Simulation summary

Compound; Symmetry; Theory; Result
RbHPo; Amm2; r²SCAN+rVV10; "H 1s contribution to N(E_F) in states per eV per H atom 0.001; Po 6p contribution to N(E_F) in states per eV per Po atom 1.36"
CaAlIrO6; P-31c; DFT (r2SCAN); "Ca 3d contribution to N(E_F) in states per eV per Ca atom 0.034; Al 3p contribution to N(E_F) in states per eV per Al atom 0.018; Ir 5d contribution to N(E_F) in states per eV per Ir atom 0.72; O 2p contribution to N(E_F) in states per eV per O atom 0.20"
LaPd2Sn2; I4/mmm; DFT (r2SCAN); "La 5d contribution to N(E_F) in states per eV per La atom 0.87; La 4f contribution to N(E_F) in states per eV per La atom 0.086; Pd 4d contribution to N(E_F) in states per eV per Pd atom 0.27; Sn 5s contribution to N(E_F) in states per eV per Sn atom 0.052; Sn 5p contribution to N(E_F) in states per eV per Sn atom 0.39"
Pd8Au2In; C2/m; DFT (r2SCAN); "Pd 4d contribution to N(E_F) in states per eV per Pd atom 0.94; Au 5d contribution to N(E_F) in states per eV per Au atom 0.22; In 5s contribution to N(E_F) in states per eV per In atom 0.071; In 5p contribution to N(E_F) in states per eV per In atom 0.16"
Ca3Co2Ga9; Immm; DFT (r2SCAN); "Ca 3d contribution to N(E_F) in states per eV per Ca atom 0.22; Co 3d contribution to N(E_F) in states per eV per Co atom 1.05; Ga 4s contribution to N(E_F) in states per eV per Ga atom 0.021; Ga 4p contribution to N(E_F) in states per eV per Ga atom 0.18"
NbCrMn; Imma; DFT (r2SCAN); "Nb 4d contribution to N(E_F) in states per eV per Nb atom 0.91; Cr 3d contribution to N(E_F) in states per eV per Cr atom 1.21; Mn 3d contribution to N(E_F) in states per eV per Mn atom 0.78"
ScZrAl2; Pmma; DFT (r2SCAN); "Sc 3d contribution to N(E_F) in states per eV per Sc atom 0.81; Zr 4d contribution to N(E_F) in states per eV per Zr atom 0.97; Al 3p contribution to N(E_F) in states per eV per Al atom 0.22"
Y7Sn3C2; I4/mmm; DFT (r2SCAN); "Y 4d contribution to N(E_F) in states per eV per Y atom 0.56; Sn 5s contribution to N(E_F) in states per eV per Sn atom 0.008; Sn 5p contribution to N(E_F) in states per eV per Sn atom 0.080; C 2p contribution to N(E_F) in states per eV per C atom 0.041"
ZrNiRhSi2; I-4m2; DFT (r2SCAN); "Zr 4d contribution to N(E_F) in states per eV per Zr atom 0.78; Ni 3d contribution to N(E_F) in states per eV per Ni atom 0.60; Rh 4d contribution to N(E_F) in states per eV per Rh atom 0.48; Si 3p contribution to N(E_F) in states per eV per Si atom 0.20"
VFeAs2; Pmc21; DFT (r2SCAN); "V 3d contribution to N(E_F) in states per eV per V atom 0.65; Fe 3d contribution to N(E_F) in states per eV per Fe atom 0.63; As 4s contribution to N(E_F) in states per eV per As atom 0.013; As 4p contribution to N(E_F) in states per eV per As atom 0.11"
Sr3Cu2Zn4; P-6m2; DFT (r2SCAN); "Sr 4d contribution to N(E_F) in states per eV per Sr atom 0.81; Cu 3d contribution to N(E_F) in states per eV per Cu atom 0.054; Zn 3d contribution to N(E_F) in states per eV per Zn atom 0.006"
Ti6Zn7; R-3m; DFT (r2SCAN); "Ti 3d contribution to N(E_F) in states per eV per Ti atom 0.97; Zn 3d contribution to N(E_F) in states per eV per Zn atom 0.014"